RbVF4 [P4/mmm] | r²SCAN+U | formation energy -3.19 eV/atom
BaPd(OH)4 [I4cm] | r²SCAN+rVV10 | net magnetic moment 0.00 μB/atom
CsMgIrF6 [Imma] | hybrid DFT (HSE06) | calculated least direct gap 3.79 eV
TlCdF3 [R3m] | hybrid DFT (HSE06) | calculated least direct gap 5.41 eV
Cr3OsO8 [Pmmm] | DFT (r2SCAN) | net magnetic moment 0.62 μB/atom
A15 Ta, spin-restricted | DFT (PBE) | density 16.04 g/cm³ | cohesive energy 8.11 eV/atom | states at Fermi level 0.67 per eV per atom; vs experiment: Ta (Im-3m): density 16.6 g/cm³ (bulk), cohesive energy 185 kcal/mol, or 8.02 eV per atom (298 K)
CeU2O6 [P-3m1] | hybrid DFT (HSE06) | band gap by HSE06 0.00 eV
NH4SnI3 [R3m] | DFT (r2SCAN) | volume 27.9 Å³/atom